crystal; symmetry; method; remark; B/G ratio; compressional wave velocity [km s⁻¹]; transverse sound velocity [km s⁻¹]; average speed of sound [km s⁻¹]; Debye temperature TD [K]; lower limit of lattice thermal conductivity [W/m-K]
Sc2CrHfS6; R3; DFT (r2SCAN); -; 2.27; 5.62; 2.96; 3.31; 359; 0.86
MgCu2Si2; I4/mmm; DFT (r2SCAN); metallic, and in good metals electrons carry most of the heat; 3.61; 5.68; 2.56; 2.88; 349; 0.99
BaMgPdSn2; P4/nmm; DFT (r2SCAN); metallic, and in good metals electrons carry most of the heat; 1.85; 3.92; 2.20; 2.44; 244; 0.52
Ti2FeRh; P4/mmm; DFT (r2SCAN); metallic, and in good metals electrons carry most of the heat; 2.25; 6.05; 3.20; 3.57; 442; 1.2
Sr3TeSe2; Immm; r²SCAN+rVV10; -; 1.53; 4.13; 2.44; 2.71; 252; 0.49
LaMn3Ge2; P63/mmc; DFT (r2SCAN); metallic, and in good metals electrons carry most of the heat; 2.19; 4.29; 2.29; 2.55; 284; 0.69
Mg5FeRh6; Immm; DFT (r2SCAN); metallic, and in good metals electrons carry most of the heat; 1.93; 5.54; 3.07; 3.42; 418; 1.1
CaSi(BO3)2; R-3; DFT (r2SCAN); -; 1.84; 9.00; 5.05; 5.62; 793; 2.4